Calculated properties

Q: What does ωB97M(2)//PBE0-D3(BJ) give for the gas-phase reaction InCl2(O2CH) → InHCl2 + CO2 (remark: not checked against measurements)?
A: The reaction enthalpy change, ΔH$_{rxn}$ (298 K) is 70.9 kJ/mol.

Q: What does optB88-vdW//PBE0-D3(BJ) give for the gas-phase reaction Al(CH3CH(CH2)CH3)2I → Al(CH3CH(CH2)CH3)(CH3)I + CH3CHCH2 (remark: not checked against measurements)?
A: The molar enthalpy of reaction at 298 K is 74.1 kJ/mol.

Task: estimate the r²SCAN-D4//ωB97X-D3(BJ) result for the gas-phase reaction MoO2Br2 + Si(OH)2(OSiH3)2 → MoO2(OSi(OH)(OSiH3)2)Br + HBr (second reactant: a molecular model of a geminal silanol; surface modeled: silica) (remark: not checked against measurements).
Answer: enthalpy change from reactants to products at 298 K 3.2 kJ/mol

Task: estimate the CCSD(T)//PBE0-D3(BJ) result for the gas-phase reaction TiBr4 + NH3 → TiBr3(NH2) + HBr (remark: not checked against measurements).
Answer: reaction enthalpy change, ΔH$_{rxn}$ (298 K) 62.4 kJ/mol

Q: What does ωB97M(2)//PBE0-D3(BJ) give for the gas-phase reaction ZrCl3(NHiPr) → ZrHCl3 + HN=CMe2 (remark: not checked against measurements)?
A: The reaction enthalpy change, ΔH$_{rxn}$ (298 K) is 219.4 kJ/mol.

Q: What does PBE0-D3(BJ)//ωB97X-D3(BJ) give for the gas-phase abstraction Mo(PhEt)2 + H → Mo(cyclo[C(CHCH3)CHCHCHCHCH])(PhEt) + H2 (PhEt: ethylbenzene) (remark: the same calculation in ωB97M-V missed its lab check on transition metals' reaction enthalpies)?
A: The enthalpy change from reactants to products at 298 K is -62.9 kJ/mol.

Q: What does ωB97M(2)//PBE0-D3(BJ) give for the gas-phase reaction Hf(NMe2)3(OiPr) → Hf(NMe2)3(OH) + propene (remark: not checked against measurements)?
A: The reaction enthalpy change, ΔH$_{rxn}$ (298 K) is 73.3 kJ/mol.

Q: What does ωB97M-V//PBE0-D3(BJ) give for the gas-phase reaction CH3C(CH2)CCH → CH2C(CH2)CCH + H (remark: not checked against measurements)?
A: The molar enthalpy of reaction at 298 K is 372.6 kJ/mol.

Q: What does r²SCAN-D4//PBE0-D3(BJ) give for the gas-phase reaction Rh(hfac)(CO)2 + H2 → RhH(CO)2 + Hhfac (hfac: hexafluoroacetylacetonato) (remark: not checked against measurements)?
A: The reaction enthalpy change, ΔH$_{rxn}$ (298 K) is 172.2 kJ/mol.

Task: estimate the r²SCAN-D4//PBE0-D3(BJ) result for the gas-phase reaction CoCp(CO)2 → Co(CO)2 + Cp (remark: not checked against measurements).
Answer: molar enthalpy of reaction at 298 K 367.7 kJ/mol

Q: What does r²SCAN-D4//ωB97X-D3(BJ) give for the gas-phase protolysis Ir(MeCp)(chd) + HI → Ir(chd)I + MeCpH (MeCpH: 1-methylcyclopentadiene, chd: 1,3-cyclohexadiene) (remark: the same calculation in ωB97M-V missed its lab check on transition metals' reaction enthalpies)?
A: The enthalpy change from reactants to products at 298 K is 66.4 kJ/mol.

Task: estimate the PBE0-D3(BJ) result for the gas-phase reaction Al(CH3)BrCl → AlBr + CH3Cl (remark: not checked against measurements).
Answer: molar enthalpy of reaction at 298 K 290.6 kJ/mol and molar reaction entropy at 298 K, 1 bar 121 J/(mol K)

Q: What does optB88-vdW//PBE0-D3(BJ) give for the gas-phase reaction AlH2(N(CH3)2) → AlH2 + N(CH3)2 (remark: not checked against measurements)?
A: The molar enthalpy of reaction at 298 K is 378.9 kJ/mol.

Task: estimate the r²SCAN-D4//PBE0-D3(BJ) result for the gas-phase reaction Ga(OMe)3 + H2O → Ga(OH)(OMe)2 + MeOH (remark: not checked against measurements).
Answer: reaction enthalpy change, ΔH$_{rxn}$ (298 K) -3.0 kJ/mol

Q: What does ωB97M(2)//PBE0-D3(BJ) give for the gas-phase reaction WEt6 → WHEt5 + C2H4 (remark: not checked against measurements)?
A: The reaction enthalpy change, ΔH$_{rxn}$ (298 K) is 70.9 kJ/mol.

Task: estimate the r²SCAN-D4//PBE0-D3(BJ) result for the gas-phase reaction BiH2(NEt2) → BiH + HNEt2 (remark: not checked against measurements; spin-orbit coupling is treated only roughly).
Answer: reaction enthalpy change, ΔH$_{rxn}$ (298 K) -27.8 kJ/mol